First-principles data

| formula | symmetry | theory | CIELAB lightness | a* | CIELAB b* (+ yellow, − blue) | C*_ab |
|---|---|---|---|---|---|---|
| MnCo8S8 | Fm-3m, #225 | r2SCAN meta-GGA | 79 | 1 | 0.00 | 1 |
| Co2Sc3Si7 | Cmmm, #65 | r2SCAN meta-GGA | 78 | 2 | 2 | 3 |